CF3COOH on Si0.5Ge0.5(100)-(2×1):H, one H on every dimer atom, coverage 0.82 per nm², reacted: C2H2O2F3 (with H from the surface, on Si) by RPBE-D3//r²SCAN+rVV10 (remark: not checked against measurements; one random arrangement of the alloy; other products may be lower) -> reactive adsorption energy from the gas (negative if exothermic) -1.15 eV
phenol adsorbed on hydroxylated monoclinic ZrO2(-111), with 4.5 bridging OH per nm², coverage 0.75 per nm², reacted: split into C6H5O (on Zr) and H (on O), 1 O-H bond opened by ωB97M-V//r²SCAN+rVV10 (remark: not checked against measurements; other products may be lower) -> reactive adsorption energy from the gas (negative if exothermic) -1.94 eV
SiI4 on amorphous Al2O3 with 7.2 OH/nm², coverage 0.90 per nm², reacted: split into SiI3 (on O) and I (unbound), 1 I-Si bond opened by HSE06-D3//r²SCAN+rVV10 (remark: not checked against measurements; one small patch, and a learned potential made the glass; the surface is metastable, as it has a lower form; other products may be lower) -> reactive adsorption energy from the gas (negative if exothermic) -2.06 eV
Si2H6 adsorbed on Si(100)-(2×1), with one Cl on each dimer atom, coverage 0.85 per nm², reacted: split into SiH3Cl (with Cl from the surface, unbound) and SiH3 (on Si), 1 Si-Si bond opened by r²SCAN+rVV10 (remark: not checked against measurements; other products may be lower) -> reactive adsorption energy from the gas (negative if exothermic) -0.49 eV
Cl2 adsorbed on bare Mo(110), coverage 0.89 per nm², reacted: split into 2 × Cl (on Mo), 1 Cl-Cl bond opened by rev-vdW-DF2 (remark: the same calculation in r2SCAN+rVV10 missed its lab check) -> reactive adsorption energy from the gas (negative if exothermic) -6.07 eV
adsorbed WOCl4 on clean anatase-TiO2(101), coverage 0.86 per nm², reacted: split into WOCl3 (on O and Ti) and Cl (on Ti), 1 W-Cl bond opened by RPBE-D3//r²SCAN+rVV10 (remark: not checked against measurements; other products may be lower) -> reactive adsorption energy from the gas (negative if exothermic) -1.30 eV
HfBr4 on dehydrated amorphous SiO2 with strained, exposed Si and 1.4 free OH/nm², coverage 0.69 per nm², reacted: split into HfBr3 (on O and Si) and Br (on Si), 1 Br-Hf bond opened by HSE06-D3//r²SCAN+rVV10 (remark: the same calculation in r2SCAN+rVV10 missed its lab check; one small patch, and a learned potential made the glass; the surface is metastable, as it has a lower form; other products may be lower) -> reactive adsorption energy from the gas (negative if exothermic) -3.83 eV
atomic Cl adsorbed on zinc-blende ZnS(110), with one H2S for each top Zn, a third of them split into SH and H, coverage 0.82 per nm², reacted: on 1 Zn, H2S came loose from the slab, and in the surface 1 S-Zn bond opened by ωB97M-V//r²SCAN+rVV10 (remark: not checked against measurements; the surface is metastable, as it has a lower form; other products may be lower) -> reactive adsorption energy from the gas (negative if exothermic) -1.52 eV
GaMe3 adsorbed on bare β-Ga2O3(010), coverage 0.73 per nm², reacted: split into GaC2H6 (on O) and CH3 (on Ga), 1 Ga-C bond opened by ωB97M-V//r²SCAN+rVV10 (remark: not checked against measurements; the surface is metastable, as it has a lower form; other products may be lower) -> reactive adsorption energy from the gas (negative if exothermic) -3.57 eV
SiHCl3 adsorbed on hydroxylated wurtzite ZnO(10-10), with 3.0 terminal OH, 3.0 bridging OH and 3.0 H2O per nm², coverage 0.75 per nm², reacted: split into SiOH2Cl2 (with OH from the surface, unbound) and Cl (on Zn), 1 Si-Cl bond opened by RPBE-D3//r²SCAN+rVV10 (remark: not checked against measurements; other products may be lower) -> reactive adsorption energy from the gas (negative if exothermic) -1.43 eV
GeCl4/(2×2)-O/Ru(0001) with a quarter monolayer of hcp-site O, coverage 0.99 per nm², reacted: split into GeCl2 (on O and Ru) and 2 × Cl (on Ru), 2 Ge-Cl bonds opened by vdW-DF2 (remark: not checked against measurements; other products may be lower) -> reactive adsorption energy from the gas (negative if exothermic) -2.17 eV
SiMe3Cl adsorbed on hydroxylated bixbyite Y2O3(111), with 3.1 bridging OH per nm², coverage 0.52 per nm², reacted: split into SiC3H9 (on O) and Cl (on Y), 1 Si-Cl bond opened by rev-vdW-DF2//r²SCAN+rVV10 (remark: not checked against measurements; other products may be lower) -> reactive adsorption energy from the gas (negative if exothermic) -2.75 eV
O3 on a TiN(111) slab whose next N layer is fully exchanged for O, coverage 1.08 per nm², reacted: split into O (on Ti) and O2 (on Ti), 1 O-O bond opened by r²SCAN+rVV10 (remark: not checked against measurements; an idealized termination; other products may be lower) -> reactive adsorption energy from the gas (negative if exothermic) -6.03 eV
AlMe3 adsorbed on bare amorphous InGaZnO4, coverage 0.86 per nm², reacted: split into AlC2H6 (on O and Zn) and CH3 (on In), 1 Al-C bond opened by RPBE-D3//r²SCAN+rVV10 (remark: not checked against measurements; one small patch, and a learned potential made the glass; counts from the monomer, though the vapour can be largely dimers; other products may be lower) -> reactive adsorption energy from the gas (negative if exothermic) -3.32 eV
AlMe2Cl adsorbed on hydroxylated bixbyite In2O3(111), with 3.4 bridging OH per nm², coverage 0.56 per nm², reacted: split into AlCH3Cl (on O) and CH3 (on O), 1 Al-C bond opened by r²SCAN+rVV10 (remark: not checked against measurements; electrons probably enter the slab's conduction band, so it's sensitive to the cell and method; counts from the monomer, though the vapour can be largely dimers; other products may be lower) -> reactive adsorption energy from the gas (negative if exothermic) -2.85 eV
MoO2Cl2 adsorbed on Ge(100)-(2×1), with one H on each dimer atom, coverage 0.78 per nm², reacted: its Mo on 1 Ge, 1 of its O on 1 Ge, inserted into a surface bond, and in the surface 1 Ge-Ge bond opened by rev-vdW-DF2//r²SCAN+rVV10 (remark: not checked against measurements; other products may be lower) -> reactive adsorption energy from the gas (negative if exothermic) -0.39 eV
HF adsorbed on hydroxylated monoclinic HfO2(001), with 7.6 bridging OH per nm², coverage 0.95 per nm², reacted: split into F (on Hf) and H (on O), 1 F-H bond opened by rev-vdW-DF2//r²SCAN+rVV10 (remark: not checked against measurements; other products may be lower) -> reactive adsorption energy from the gas (negative if exothermic) -1.42 eV
monatomic F adsorbed on the OH- and H-covered (110) face of GaAs (one OH on every outermost Ga, one H on every outermost As), coverage 0.74 per nm², reacted: HF (with H from the surface, unbound) by r²SCAN+rVV10 (remark: not checked against measurements; the surface is metastable, as it has a lower form; other products may be lower) -> reactive adsorption energy from the gas (negative if exothermic) -3.66 eV
H2S adsorbed on AlN(10-10), with one NH2 on each top Al and one H on each top N, coverage 1.08 per nm², reacted: split into SH (unbound) and H (on N), 1 S-H bond opened by ωB97M-V//r²SCAN+rVV10 (remark: not checked against measurements; other products may be lower) -> reactive adsorption energy from the gas (negative if exothermic) -0.52 eV
clean MgO(100) with adsorbed F2, coverage 0.71 per nm², reacted: split into 2 × F (on Mg), 1 F-F bond opened by RPBE-D3//r²SCAN+rVV10 (remark: not checked against measurements) -> reactive adsorption energy from the gas (negative if exothermic) -3.82 eV
F2 on unpassivated, bare Cu(111), coverage 1.14 per nm², reacted: split into 2 × F (on Cu), 1 F-F bond opened by vdW-DF2 (remark: the same calculation in r2SCAN+rVV10 missed its lab check) -> reactive adsorption energy from the gas (negative if exothermic) -5.97 eV
clean RuAl(110) with adsorbed HCOOH, coverage 1.00 per nm², reacted: split into CHO2 (on Al and Ru) and H (on Ru), 1 C-H bond opened by rev-vdW-DF2 (remark: the same calculation in r2SCAN+rVV10 missed its lab check; other products may be lower) -> reactive adsorption energy from the gas (negative if exothermic) -1.70 eV
HF on the pristine SrO-terminated (001) surface of tetragonal SrTiO3, coverage 0.83 per nm², reacted: split into F (on Sr) and H (on O), 1 F-H bond opened by r²SCAN+rVV10 (remark: not checked against measurements; the real surface's reconstruction is left out) -> reactive adsorption energy from the gas (negative if exothermic) -2.32 eV
HfI4 on unpassivated, bare Ir(111), coverage 0.98 per nm², reacted: split into HfI3 (on Ir) and I (on Ir), 1 Hf-I bond opened by vdW-DF2 (remark: the same calculation in r2SCAN+rVV10 missed its lab check; other products may be lower) -> reactive adsorption energy from the gas (negative if exothermic) -2.26 eV
MeSO3H adsorbed on W(110), with half a layer of O in threefold hollows (2×1), coverage 0.88 per nm², reacted: split into CH4SO2 (on W) and O (on W), 1 S-O bond opened by rev-vdW-DF2 (remark: not checked against measurements; other products may be lower) -> reactive adsorption energy from the gas (negative if exothermic) -2.88 eV